{"compound": "CoCuSn2 intermetallic", "space_group": "P-3m1", "system": "(11-20) surface, d_slab = 4.0 Å", "method": "PET-OMat-S (machine-learned potential)", "surface energy [J/m^2]": 0.96}
{"compound": "FeB-type HfSi", "space_group": "Pnma", "system": "(001) surface, 15.6 Å film", "method": "PW91", "remark": "doubtful: it includes the strain energy of another functional's geometry", "surface energy [J/m^2]": 2.30}